TaWS₄ in Amm2, #38 by r²SCAN+rVV10 -> ρλ figure of merit along the worst transport axis 657 ×10⁻¹⁶ Ω m²